First-principles data

Task: estimate the PBEsol result for GaAl6BN8 [F-43m].
Answer: mean electron mass 0.43 m_e

Task: estimate the r²SCAN+rVV10 result for trigonal SnB$_2$O$_3$F$_2$ [No. 157].
Answer: mean electron mass 1.10 m_e